* Ti₃MoN(210) slab (Pm3̄m): r2SCAN surface energy γ 2.5 J/m^2
* ErOs(111) slab (Pm3̄m): PBEsol surface energy γ 1.3 J/m^2